{"compound": "C16H8Cl2N2O2S2", "space_group": "P-1", "method": "r2SCAN+rVV10", "stiffness coefficient c24 [GPa]": -3.0, "stiffness coefficient c25 [GPa]": -5.6, "stiffness coefficient c26 [GPa]": 0.3, "stiffness coefficient c34 [GPa]": -6.6, "stiffness coefficient c35 [GPa]": -7.4, "stiffness coefficient c36 [GPa]": 7.6}